Calculated properties

Calculations on ZnSiO$_3$ (R3c) with TASK yield a theoretical min. direct gap minus E$_g$ (TASK mGGA) of 0.00 eV. Calculations on BaC$_6$Te (R3c) with TASK yield a theoretical min. direct gap minus E$_g$ (TASK mGGA) of 0.09 eV.